amorphous InGaZnO4, In atom (bonded to 5 O at 2.07 to 2.26 Å), defect-free quenched configuration #7 by r²SCAN with semicore states (remark: such values missed their lab check, which had only other elements; a learned potential made the glass) → ¹¹⁵In NMR quadrupolar coupling parameter C_Q -188 MHz